DFT results

When an O atom (bonded to 2 In and 1 Ga; 2.93 Å from the defect) at an O vacancy (charge 0; the missing O was bonded to 3 In and 1 Zn; nearest metals In at 1.3 Å, In at 2.1 Å, Zn at 2.2 Å, In at 2.9 Å and Ga at 3.0 Å) in amorphous form of InGaZnO₄ is calculated with r2SCAN (remark: such values missed their lab check; a learned potential made the glass), the electric quadrupole coupling constant C_Q of the O-17 nucleus is 5.19 MHz and the ηQ is 0.72.